| formula | space group | functional | result | measured |
|---|---|---|---|---|
| LN-type TiZnO3 | - | DFT (r2SCAN) | shear modulus G 78.6 GPa; Young's modulus 208 GPa; Poisson's ratio ν 0.32; crystal density 5.22 g/cm³; bulk modulus B 192 GPa; universal anisotropy factor AU 0.24 | TiZnO3 (R-3): density 5.16 g/cm³ |
| Bi2Sr3Te2S4 | No. 166 | r2SCAN+rVV10 | formation energy from the elements -1.50 eV per atom | - |
| Mg4PtAu | P4/mmm | DFT (r2SCAN) | plasma energy 6.27 eV; √⟨v_F²⟩ 9.44 ×10⁵ m/s; product of resistivity and mean free path 12.9 ×10⁻¹⁶ Ω m²; ħω_p,min 6.25 eV; largest principal value of ωp 6.28 eV; figure of merit ρλ along the optimal transport axis 12.6 ×10⁻¹⁶ Ω m² | - |
| Pd6Ca2Ge | No. 164 | DFT (r2SCAN) | density of states at the Fermi energy 0.29 per eV per atom | - |
| RhUSi | No. 62 | DFT (r2SCAN) | density of states at the Fermi energy 0.94 per eV per atom | - |
| AuCu2Hf3 | No. 99 | DFT (r2SCAN) | mean Bader charge on hafnium atoms 1.07 e; mean Bader charge on copper atoms -0.86 e; mean Bader charge on gold atoms -1.22 e | - |
| K2Au2UTe4 | C2/m | hybrid DFT (HSE06) | calculated smallest direct gap 1.00 eV | - |
| Zn4Pd4Ca3 | No. 71 | DFT (r2SCAN) | volume-normalized absorption cross section of a small nanosphere in water (400–700 nm) 30 μm²/μm³; volume-normalized absorption cross section of a small nanosphere in water (700–1350 nm) 4.8 μm²/μm³ | - |
| Pd2FeNa3O6 | No. 2 | r2SCAN+U | CB effective mass me* at 13° from the a* direction 3.0 m₀; electron m* at 13° relative to [01−1] 4.1 m₀; electron m* at 14° relative to [011] 8.2 m₀ | - |
| InAu4Pd4 | No. 139 | DFT (r2SCAN) | In quadrupolar coupling magnitude 56.6 MHz; maximum indium nuclear quadrupole resonance (NQR) frequency 9.43 MHz | - |
| GaIrBa2 | No. 160 | r2SCAN+rVV10 | reflectance trough wavelength 420 nm; reflectance R(λ_dip) 41 % | - |
| Ba2Bi | I4/mmm | r2SCAN+rVV10 | color coordinate L* 69; a* value -2; CIELAB yellow-blue coordinate b* 1; CIELAB chroma 3 | - |